{"formula": "amorphous Si3N4 surface with 4.3 NH2 nm⁻² and 4.3 NH nm⁻²", "case": "tris(dimethylamino)silane adsorbed, in-plane cell area 1.16 nm², pressure of the gas 10 Pa", "xc": "transition-state theory on ωB97M-V//r²SCAN+rVV10", "remark": "not checked against measurements; one patch of a glass that a learned potential made; the reference surface relaxed to a lower form; the slab has a lower form", "log10 θ_mol,eq (fractional, non-reactive) at 250 °C": -6.2}
{"formula": "amorphous indium-gallium oxide (1:2 In:Ga)", "case": "O atom (bonded to 1 In and 2 Ga; to 1 In and 3 Ga without the defect; 3.40 Å from the defect) at interstitial H (charge -1; as a hydroxyl; nearest metals Ga at 2.3 Å, Ga at 2.6 Å, Ga at 2.7 Å, In at 2.8 Å and Ga at 3.1 Å)", "xc": "HSE06 on r²SCAN geometries", "remark": "such values missed their lab check; a learned potential made the glass; metals trap two of the electrons, and in HSE06 such forms are almost never as stable as charge +1; includes a lasting rearrangement of the glass", "¹⁷O quadrupole coupling constant (C_Q) [MHz]": 5.04}
{"formula": "an isolated pair of neutral N and Co atoms", "case": "lowest electronic state found, positive if the Co end is positive", "xc": "scalar-relativistic r²SCAN", "electric dipole moment μ(r = 0.9 Å) [D]": -1.47, "electric dipole moment μ(r = 1 Å) [D]": -0.78, "electric dipole moment μ(r = 1.1 Å) [D]": 0.04, "electric dipole moment μ(r = 1.2 Å) [D]": 0.89, "electric dipole moment μ(r = 1.3 Å) [D]": 1.69, "electric dipole moment μ(r = 1.4 Å) [D]": 2.78}
{"formula": "gaseous C2H3", "case": "name: vinyl radical", "xc": "ωB97M-V without VV10//ωB97X-D3(BJ)", "μ [D]": 0.71}
{"formula": "the reaction Ru(OH)F4* + H* → RuF4* + H2O* on Ru(0001)", "xc": "rev-vdW-DF2", "remark": "this method puts whole depositions too far uphill", "surface reaction energy ΔE, each adsorbate in its own cell [eV]": 0.35}
{"formula": "gas-phase ion-pair formation e⁻ + Ga(iPr) → Ga⁺ + iPr⁻ + e⁻", "xc": "B2GP-PLYP-D3(BJ)//ωB97X-D3(BJ)", "remark": "not checked against measurements", "thermodynamic threshold energy at 0 K [eV]": 8.55}
{"formula": "a-InGaZnO (In:Ga:Zn = 3:1:1) with one O atom replaced by F", "case": "on a fourfold-coordinated O site with Zn (2.00, 2.06 Å) and In (2.12, 2.21 Å) neighbors in the defect-free host", "xc": "DD-PBE0", "remark": "a learned potential made the glass; not checked against measurements; one site in one model", "charge-state transition level (+/-) under the CBM [eV]": -0.58}
{"formula": "gas-phase reaction Ni(dmap)2 → Ni(dmap) + dmap", "case": "dmap: 1-dimethylamino-2-propoxide", "xc": "ωB97M(2)//PBE0-D3(BJ)", "remark": "not checked against measurements; a ground state's spin is unsure", "enthalpy of reaction at 298 K [kJ mol⁻¹]": 473.1}
{"formula": "amorphous InGaZnO4 of low density (4.75 g/cm³)", "case": "Ga atom (bonded to 4 O; 3.55 Å from the defect) at interstitial H (charge -1; as H on metal; nearest metals Ga at 1.5 Å, Ga at 3.6 Å, Ga at 3.6 Å and Zn at 3.9 Å)", "xc": "r²SCAN", "remark": "not checked against measurements; a learned potential made the glass; usually not the lowest form at this charge; without the cell's charged background, about 0.2 eV higher per unit of positive charge; with the core hole its sign may differ", "initial-state gallium 1s core-electron binding energy minus its mean value in the film without defects [eV]": 0.48, "initial-state Ga 1s core-level binding energy shift relative to the same atom in the defect-free structure [eV]": -0.18}
{"formula": "c-silicon", "case": "Pt_Si–O_i center, charge -1, spin 1/2, about Cs symmetry, nucleus: Si with 4 Si at 2.35 to 2.37 Å, 3.81 Å from the atom with the most spin, mean of 2 alike", "xc": "HSE06", "remark": "sensitive to the k-mesh", "N↑ − N↓ in the atom's Voronoi cell [electrons]": 0.042, "l = 0 projected spin population in the atom's PAW sphere [electrons]": 0.004, "site-projected net spin of p character (PAW sphere) [electrons]": 0.008, "d-projected spin magnetization within the atom's PAW sphere [electrons]": 0.004}
{"formula": "amorphous indium-gallium oxide (1:1 In:Ga)", "case": "O atom (bonded to 1 In and 2 Ga; 3.51 Å from the defect) at an O vacancy (charge 0; the missing O was bonded to 2 In and 1 Ga; nearest metals Ga at 1.7 Å, In at 1.9 Å, In at 2.0 Å, Ga at 3.7 Å and In at 3.7 Å)", "xc": "HSE06 on r²SCAN geometries", "remark": "such values missed their lab check; a learned potential made the glass; the structure isn't a minimum in HSE06", "¹⁷O quadrupole coupling constant (C_Q) [MHz]": 5.55}
{"formula": "the gas-phase ligand exchange Rh(CH2CHCH2)3 + AlH3 → RhH(CH2CHCH2)2 + AlH2(CH2CHCH2)", "xc": "ωB97M-V//ωB97X-D3(BJ)", "remark": "not checked against measurements", "ΔH_rxn at 298 K [kJ mol⁻¹]": 0.4, "ΔG of reaction at 100 °C and 1 bar [kJ mol⁻¹]": -16.8, "ΔG of reaction at 200 °C and 1 bar [kJ mol⁻¹]": -21.4, "ΔG of reaction at 300 °C and 1 bar [kJ mol⁻¹]": -25.9, "ΔG of reaction at 400 °C and 1 bar [kJ mol⁻¹]": -30.5}
{"formula": "surface reaction SiBr3CH3_ads → SiBr2CH3_ads + Br_ads on single-crystal W(110)", "xc": "optB88-vdW//rev-vdW-DF2", "remark": "the same calculation in rev-vdW-DF2 missed its lab check", "activation energy from the adsorbed reactant [eV]": 0.07, "TS energy vs. gas-phase reactant [eV]": -0.88}
{"formula": "the gas-phase reaction [Li(OiPr)]2 → 2 Li(OiPr)", "xc": "a collision-limit estimate on r²SCAN-D4//PBE0-D3(BJ)", "remark": "not checked against measurements", "log10(k∞,max/s⁻¹) at 200 °C": -7.2, "log10(k∞,max/s⁻¹) at 300 °C": -2.6, "log10(k∞,max/s⁻¹) at 400 °C": 0.7}
{"formula": "electron attachment to an isolated GeH2(SiH3) molecule with dissociation into neutral GeH2 and the SiH3⁻ anion", "xc": "PBE0-D3(BJ)//ωB97X-D3(BJ)", "remark": "not checked against measurements", "thermodynamic threshold energy at 0 K [eV]": 0.84}
{"formula": "bulk LaCl3 crystal", "sg": "P63/m", "case": "etch reaction LaCl3(s) + PMe3(g) → LaCl3(PMe3)(g)", "xc": "HSE06-D3(BJ)//r²SCAN+rVV10", "remark": "only r2SCAN+rVV10 has a lab check's verdict", "ΔE_rxn per atom removed (overall reaction) [eV]": 2.31}